Computed values

HfO2(-111) (monoclinic, hydroxylated, 2.3 terminal OH nm⁻² + 2.3 bridging OH nm⁻²), P atom (bonded to 3 Cl) of intact adsorbed PCl3, areal coverage of 0.76 per square nanometer; r²SCAN+rVV10 (remark: at best metastable, as a reacted form is lower); d_min(P–Cl) 2.07 angstrom; d_max(P–Cl) 2.12 angstrom; height h above the top non-H atom of the adsorbate-free slab 1.4 angstrom